DFT results

* wurtzite AlN (space group P6_3mc), nearest-neighbor Zn_Al–Be_Al pair, charge -1, spin 1/2, about Cs symmetry, nucleus: N with 4 Al at 1.88 to 1.90 Å, 2.92 Å from the atom with the most spin, mean of 2 alike: HSE06 isotropic ¹⁴N hfcc 2.27 MHz, axial part b of the ¹⁴N hyperfine interaction (A∥ = a_iso + 2b) 1.78 MHz, ¹⁴N NQCC 0.15 MHz, asymmetry parameter of the electric-field-gradient (EFG) tensor 0.29, Voronoi spin population of the atom 0.030 electrons, PAW-sphere s spin population of the atom 0.001 electrons